Simulation summary

compound  symmetry  system  functional  remark  result
bare Ir(111) surface  -  surface Ir atom (bonded to 9 Ir, and to N of the adsorbate; 0.1 Å above the adsorbate-free surface's top heavy atom; one of 3 alike) beside the adsorbed product of the step Ti(NMe2)3* → Ti(NMe2)2* + NMe2* (earlier: Ti(NMe2)4 dissociates at its bond to NMe2), adsorbate coverage of 0.98 per nm²  PBEsol ΔSCF on r²SCAN+rVV10 geometries  its lab check passed, but had no case like this; the product may have lower forms  Ir 4f7/2 core-level binding energy relative to E_F (calibrated against one experimental peak) 60.71 eV; Ir 4f7/2 BE shift from the substrate signal -0.10 eV
rutile tin dioxide  -  Ag incorporated on the Sn sublattice, spin state with total moment 1 μB for defect charge 0 and 2 μB for defect charge -1  HISS + one-dimensional multiphonon theory with HSE06 coupling  such values missed their lab check badly, and real capture can be far faster  direct multiphonon electron capture cross-section at room temperature, charge state 0 1.8e-20 cm²
aluminum nitride  -  Hf-S pair (Hf_Al–S_N), charge +1, spin 1/2, about Cs symmetry, nucleus: N with 4 Al at 1.96 to 1.98 Å and 1 Hf at 2.40 Å, 2.4 Å from the atom with the most spin  HSE  -  principal component of A(¹⁴N) with the smallest absolute value 0.91 MHz; ¹⁴N HFC principal value A_ii (second largest in magnitude) -2.16 MHz; A(¹⁴N) principal value (largest in magnitude) -2.32 MHz; core polarisation term of the ¹⁴N isotropic HFCC -0.39 MHz
reaction Co(Me-amd)2(g) → Co(s) + 2 C2H4(g) + 4 HCN(g) + 3 H2(g)  -  Me-amd: N,N'-dimethylacetamidinate  RPBE//rev-vdW-DF2  this method missed its lab check, putting depositions too far uphill  ΔE_el for the reaction 5.41 eV; thermodynamic driving force as ΔG of reaction at 200 °C, each gas at 1 bar -1.05 eV; thermodynamic driving force as ΔG of reaction at 300 °C, each gas at 1 bar -2.17 eV; thermodynamic driving force as ΔG of reaction at 400 °C, each gas at 1 bar -3.29 eV
Mg4/Pt(111)  -  best structure from the search, no reaction with the substrate  GGA-PBEsol  the same calculation in r2SCAN+rVV10 missed its lab check  E_b/n relative to isolated adatoms (positive = attractive) -0.23 eV; detachment energy of one atom to an isolated adatom -0.41 eV; energy per atom relative to the bulk metal -1.32 eV; binding energy per atom relative to free atoms (positive = bound) 3.03 eV; fragmentation energy, N → 2 + 2 atoms, both fragments adsorbed -0.38 eV
gaseous triplet CuHBrCl  -  -  ωB97X-D3(BJ)  a species has a lower, rearranged form; a species is a high-lying triplet, not what would really form  total dipole moment 1.53 D
aqueous cleavage of the Si-O bond of Si(OH)3-OC(O)CH3 (a cluster model of deposited SiO2) by water  -  microsolvated by 3 additional waters, in pure water, associative channel  PBE0-D3(BJ)/SMD//B3LYP-D4  this method missed its lab check; the change with temperature is unreliable; rough, as its top isn't a saddle  log₁₀(k_TST/s⁻¹) per bond (pure H₂O, 80 °C) 5.8; log₁₀(k_TST/s⁻¹) per bond (pure H₂O, 160 °C) 5.5
an adatom of F on free-standing monolayer SnSe (puckered)  -  -  r²SCAN+rVV10+SOC  such values missed their lab check  ε(+1/-1) − E_v 0.32 eV; E_c − ε(+1/-1) 0.99 eV; ε(+1/-1) − E_vac -4.33 eV
decomposition of RuF5* to RuF4* + F* on Ru/Si-terminated RuSi(110) in the CsCl structure type, preloaded with 6.2 Cl/nm²  -  0.97 nm² surface supercell  rev-vdW-DF2  this method missed its lab check on clean surfaces' barriers; the saddle has no imaginary mode on a rigid slab; the surface itself rearranges; the search may have missed a lower arrangement of the layer  E_TS − E(gas-phase reactant) -2.88 eV; ΔE_a,app (covered − clean), with gas-phase reference states 0.71 eV
otherwise H-terminated Si(110)  -  band of the Si-H stretch of SiH bonded to Ge and two Si (one mode per cell) beside the reacting site before the step SiHCl3(g) → SiHCl2* + Cl* (at two bonded surface atoms (bare Ge and bare Ge)), 1.3 nm² supercell  r²SCAN+rVV10  not checked against measurements  IR intensity per cell from the dynamic dipole normal to the surface 11 km/mol
amorphous HfOF2  -  reaction Hf(C2H5)2* + 2 F* → Hf vacancy + HfF2(C2H5)2(g) at a top Hf atom (originally bonded to 6 F), 1.39 nm² cell  HSE06-D3(BJ)//r²SCAN+rVV10  not checked against measurements; one site of one small amorphous model  E_des(etch product) 2.77 eV
rhodium  #225  bromine atoms randomly occupying rhodium lattice sites, concentration of 5.8 per 100 host sites, no thermal vibrations, isotropic average  PBEsol + Kubo-Greenwood  -  electrical resistivity in the T → 0 limit 23.0 μΩ cm; concentration-normalised residual resistivity of the defects 4.0 μΩ cm per % of sites
product complex of the gas-phase protolysis TaCp(CO)4 + HI → TaI(CO)4 + CpH  -  spin multiplicity 1  ωB97X-D3(BJ)  -  ΔS with respect to the free reactants at 298 K and 1 bar -153.3 J/(mol K); Σq_Hirshfeld (atoms of reactant 1) 0.20 e
bare Mo(110) surface  -  C atom (bonded to H and 2 C, and to Mo of the surface; C-C 1.47 Å, C-surface Mo 2.25 Å; one of 2 alike) of intact adsorbed (benzene)(1,3-cyclohexadiene)ruthenium, adsorbate coverage of 0.89 per nm²  RPBE ΔSCF on r²SCAN+rVV10 geometries  its lab check passed, but had no case like this; partly dissociated, with a bond stretched by over 18%  C 1s core-level binding energy relative to E_F (calibrated against one experimental peak) 283.80 eV
reaction Hf(N(CH3)2)Cp(NH)* → Hf(N(CH3)2)CpN* + H* on Hf/N-terminated HfN(100)  -  -  r²SCAN+rVV10//rev-vdW-DF2  this method puts whole depositions too far uphill  energy change of the surface reaction, each species adsorbed on its own 0.14 eV
adsorbate-free NiAl(110)  -  ordered monolayer of the thiol C11H24OS (R-SH → RS* + ½ H2, R = 11-hydroxyundecyl)  r²SCAN+rVV10 on rev-vdW-DF2 geometries  not checked against measurements; a small difference, which magnifies errors  ΔE per added molecule (3.46 → 4.33 molecules/nm², ΔE < 0 favorable) -2.3 eV
aqueous-phase reaction of NH2O⁻ with the hydrogen-terminated Si10 cage that cleaves the SiHF-Si bond at an edge site representing the (100) surface  -  3 additional explicit water molecules, 1 M etchant, associative mechanism  LC-ωPBE-D3(BJ)/SMD//B3LYP-D4  this method missed its lab check; no saddle was found, so a constrained structure stands in for it  Gibbs energy of activation Δ‡G for TS1 measured from the isolated reactants (formation of the Si-O bond, 25 °C) 22.8 kJ/mol
hydroxylated anatase TiO2(001), with 4.7 terminal OH per nm²  -  Cl atom (bonded to Hf, and to Ti of the surface; one of 3 alike) of intact adsorbed HfCl4, coverage 0.78 per nm²  PBEsol ΔSCF on r²SCAN+rVV10 geometries  not checked against measurements; the real surface's full reconstruction is left out  chemical shift ΔE_b of the chlorine 2p3/2 binding energy relative to chlorine bonded to hafnium in HfCl4 vapour -1.93 eV
hydroxylated monoclinic HfO2(-111), with 2.3 terminal OH and 2.3 bridging OH per nm²  -  band of the symmetric Ru-C stretch of CH bonded to two C and Ru (mixed with the bend of OH bonded to Hf and Ru; one mode per cell) at the reacting site after the step O-H* + Ru(EtCp)(dmpd) → O-Ru(EtCp)* + Hdmpd (dmpd = 2,4-dimethylpentadienyl), 1.3 nm² cell  rev-vdW-DF2  such values missed their lab check in r2SCAN+rVV10; the product may have lower forms  wave number (harmonic) 368 1/cm
Na/Al(100) (single adatom)  -  -  GGA-PBEsol  the same calculation in r2SCAN+rVV10 missed its lab check on metal adatoms  energy change on adsorbing an isolated atom on the surface (negative if bound) -1.757 eV
clean monoclinic ZrO2(-111) surface  -  surface Zr atom (bonded to 6 O, and to N of the adsorbate; 0.9 Å below the adsorbate-free surface's top heavy atom; one of 2 alike) beside intact adsorbed SiH(NMe2)3, adsorbate coverage of 0.75 per nm²  r²SCAN ΔSCF on r²SCAN+rVV10 geometries  its lab check passed, but had no case like this; less sure, as electrons probably drifted into a level that the hole pulls down; less sure for a transition metal in a compound  Zr 3d5/2 BE shift from the substrate signal -0.26 eV; relaxation contribution to the Zr 3d5/2 chemical shift with respect to the substrate peak -0.06 eV
β-Si3N4(0001) with 6.0 × 10¹⁴ OH/cm² and 6.0 × 10¹⁴ NH/cm²  -  etch step (*N)2(*NH)SiF + HF(g) → (*N)2SiF2···*NH2 (HF adding across the Si-N back bond (to *NH)), 1.50 nm² supercell  HSE06-D3(BJ)//r²SCAN+rVV10 with a CCSD(T) cluster correction  not checked against measurements; the surface is metastable, as it has a lower form  energy change on adsorption of the intact reactant (negative if bound) -0.55 eV
non-polar orthorhombic (Pbcn) HfO2 with Sr on 3.12% of the cation sites, compensating vacancies on 1.56% of the O sites and uncompensated vacancies on 1.56% of the O sites  -  stress-free, one quasi-random Hf31SrO62 cell  GGA-PBEsol  not checked against measurements  calculated E_gap (counting any defect levels) 1.6 eV
elementary step *CH3CH2CH2 → *CH3CHCH2 + *H on the Si/Ti-terminated (131) facet of TiSi2 (C54 structure, a < b < c)  -  -  harmonic transition-state theory on rev-vdW-DF2  this method missed its lab check on barriers  log10(k_1/s⁻¹), forward step, T = 200 °C 8.6; log10(k_1/s⁻¹), forward step, T = 300 °C 9.6; log10(k_1/s⁻¹), forward step, T = 400 °C 10.3; base-10 logarithm of the per-site reverse rate constant in s⁻¹ at 300 °C and unit coverages 10.3